Calculated properties

manganese at a Σ5 (001) twist boundary in body-centered cubic molybdenum, occupying Mo lattice sites, 2.01 solutes per nm²; r²SCAN (remark: the functionals differ on the solute's moment); magnetic moment of the Mn solute 2.81 μB
Mn substituting for Cu at the Σ5 (310)[001] symmetric tilt grain boundary in θ-CuAl2, 1.1 solute atoms per nm²; DFT-LDA (remark: may include another fault beside the boundary; the solute's site lies off the boundary plane; the functionals differ on the solute's moment); magnetic moment of the Mn solute 1.26 μB